Computed values

Calculations on the (101) surface of YAu3 (I4/mmm) with r²SCAN yield a work function of 4.7 eV.
Calculations on the (10$\bar{1}$1) trigonal N$_{3}$SmZr$_{2}$ surface (P$\bar{3}$m1) with r²SCAN yield a work function of 2.2 eV.
Calculations on the (2 1 0) cubic AlRu$_{2}$Sc surface (Fm$\bar{3}$m) with r²SCAN yield a work function of 4.1 eV.
With r²SCAN+rVV10, we obtain for the (1 0 1) tetragonal Nb$_{2}$O$_{7}$Sr$_{3}$ surface (I4/mmm) a work function of 2.2 eV.
Calculations on the (30$\bar{3}$1) hexagonal LaNi$_{2}$Rh$_{3}$ surface (P6/mmm) (no spin) with r²SCAN yield a work function of 4.0 eV.
Calculations on the (01$\bar{1}$2) trigonal Al$_{2}$Li$_{2}$Pt surface (P$\bar{3}$m1) with r²SCAN yield a work function of 3.4 eV.
Calculations on the (10$\bar{1}$2) hexagonal C$_{2}$WZr surface (P6$_{3}$/mmc) with r²SCAN yield a work function of 4.5 eV.
With GGA-PBEsol, we obtain for the (3 3 1) cubic Al$_{2}$HfLi surface (Fm$\bar{3}$m) a work function of 4.1 eV.
With r²SCAN, we obtain for the (40$\bar{4}$1) rhombohedral Ce$_{3}$O$_{13}$Y$_{5}$ surface (R$\bar{3}$) a work function of 3.5 eV.
With r²SCAN+rVV10, we obtain for the (0001) trigonal S$_{4}$Te$_{2}$Ti$_{3}$ surface (P$\bar{3}$m1) a work function of 5.8 eV.
With GGA-PBEsol, we obtain for the (0001) rhombohedral Ni$_{2}$SY$_{2}$ surface (R$\bar{3}$m) a work function of 4.5 eV.
Calculations on the (0001) trigonal Cu$_{2}$IrRu surface (P$\bar{3}$m1) with r²SCAN yield a work function of 4.5 eV.
With r²SCAN, we obtain for the (1 1 2) tetragonal AlCo$_{2}$Nb$_{2}$Sb surface (P$\bar{4}$m2) (no spin) a work function of 4.2 eV.
Calculations on the (112) surface of CaIr2Al2 (I4/mmm) with r²SCAN yield a work function of 4.2 eV.
Calculations on the (1 1 2) tetragonal Li$_{3}$Sn$_{7}$Te$_{10}$ surface (P4/mmm) with r²SCAN yield a work function of 4.8 eV.
Calculations on the (011) surface of KCuTiSe2S (Cmcm) with r²SCAN yield a work function of 4.5 eV.
With r²SCAN, we obtain for the (001) surface of Ba4Ti2Nb4O13 (I4/mmm) a work function of 1.0 eV.
With r²SCAN+rVV10, we obtain for the (10-11) surface of BaSn2Bi (R-3m) a work function of 2.9 eV.
Calculations on the (0 2 1) orthorhombic Co$_{3}$Mn$_{2}$Ni surface (Cmmm) with r²SCAN yield a work function of 3.9 eV.
Calculations on the (11$\bar{2}$4) hexagonal BePTb surface (P6$_{3}$/mmc) with r²SCAN yield a work function of 3.3 eV.
Calculations on the (10$\bar{1}$0) hexagonal CuO$_{2}$Ti$_{4}$ surface (P6$_{3}$/mmc) with r²SCAN yield a work function of 3.6 eV.
With r²SCAN, we obtain for the (1 1 0) orthorhombic Ir$_{2}$Mn surface (Cmcm) a work function of 4.3 eV.
With r²SCAN, we obtain for the (100) surface of TiCoSn (F-43m) a work function of 3.7 eV.
Calculations on the (1 1 0) orthorhombic Bi$_{2}$OSr$_{3}$ surface (Cmcm) with r²SCAN+rVV10 yield a work function of 3.7 eV.